Simulation summary

crystal  space group  case  theory  distance from Pd to its nearest atom (in the bulk) [Å]  Löwdin charge of Pd (in the bulk) [e]
tungsten (W)  Im-3m, No. 229  substitutional Pd on the W site at the 1/2⟨111⟩ 71° mixed dislocation, Burgers vector 1/2⟨111⟩, line along ⟨111⟩, glide plane (110), one defect per 8.2 Å of line  PBEsol  2.75  0.34